Calculated properties

| Formula | Case | Theory | Nearest-neighbour C–Cu spacing (minimum) [angstrom] | net Bader charge of the C solute atom [e] | Expansion normal to the boundary relative to the clean boundary [angstrom] |
|---|---|---|---|---|---|
| C-decorated Σ5 (310)[001] symmetric tilt GB in face-centred cubic Cu | interstitial, 1.24 solute atoms per nm² | r2SCAN | 1.95 | -1.06 | 0.07 |